Within r2SCAN meta-GGA, cleavage through a sheet of Al on Ru sites in the (0001) plane of Ru (P63/mmc) (3.95 Al per nm² or 1 per 4 primitive cells of the plane, neutral cell, cut between atomic planes 2.13 Å apart) is found to have a max. atomic magnetic moment (rigid cleavage, fully separated) of 0.52 Bohr magnetons. A freestanding 0.8 nm thick membrane with (0001) surface orientation, made of molybdenum phosphide (P-6m2) (5 atomic layers, both faces Mo-terminated) was studied in PBEsol on rescaled r²SCAN geometries (remark: functionals differ widely on its moments), where its max. site magnetic moment equals 0.00 Bohr magnetons. Within r2SCAN meta-GGA, a freestanding 2.95 nm thick membrane with (110) surface orientation, made of ruthenium aluminide (Pm-3m) (14 atomic layers, with 7.9 O atoms/nm² adsorbed in an ordered layer on the top face) (remark: magnetic here, unlike the bulk, perhaps spuriously; functionals differ widely on its moments) is found to have a max. site magnetic moment of 0.55 Bohr magnetons, a minimum local magnetic moment (negative if antiparallel to the largest) of -0.07 Bohr magnetons and a sum of local magnetic moments per 29-atom cell of 1.26 Bohr magnetons. A freestanding 0.71 nm thick membrane with (10-10) surface orientation, made of osmium (P63/mmc) (6 atomic layers, both faces Os-terminated and cut 0.79 Å above the next layer) was studied in r2SCAN meta-GGA (remark: magnetic here, unlike the bulk, perhaps spuriously; functionals differ widely on its moments), where its max. site magnetic moment equals 0.28 Bohr magnetons, its minimum local magnetic moment (negative if antiparallel to the largest) equals -0.01 Bohr magnetons and its sum of local magnetic moments per 6-atom cell equals 0.60 Bohr magnetons.